Formula  Space group  Functional  Bulk modulus [GPa]
K<sub>2</sub>SrMgBi<sub>2</sub>  P-4m2  MACE-MPA-0 (machine-learned potential)  19
BaAuGa2Si  I4mm  PET-OMat-S (machine-learned potential)  54
Ti<sub>2</sub>CuPb  P4/mmm  HSE  114
LaRhBiO6  P312, trigonal  MACE-MPA-0 (machine-learned potential)  115
TiPd<sub>4</sub>  I4/m  PET-MAD-S 1.6 (machine-learned potential)  160
Mg2ZnSi  Amm2  PET-OMat-S (machine-learned potential)  56
Au<sub>4</sub>Cu  I4/mmm  GGA-PBEsol  174
Ag<sub>4</sub>C<sub>2</sub>S<sub>5</sub>O  P1  GGA-PBEsol  27